Computed values

Task: estimate the RPBE result for S substituting for Al at the Σ3 (112)[1-10] symmetric tilt grain boundary in CsCl-type IrAl (one solute atom per 0.88 nm²) (remark: not checked against measurements).
Answer: solute segregation energy to the energetically preferred site from a substitutional site in bulk IrAl (negative if bound) -1.14 eV

Task: estimate the RPBE result for W substituting for Ir at the coincidence interface of IrAl(110) with O-terminated α-quartz SiO2(0001) (one solute atom per 1.27 nm², matched at 10:6 surface cells, rotated by 0°, SiO2 strained by 1.4% and -0.6%) (remark: not checked against measurements; an idealized interface, with no sites tried inside the SiO2; the partner has distorted).
Answer: solute segregation energy to the energetically preferred site from a substitutional site in bulk IrAl (negative if bound) -2.88 eV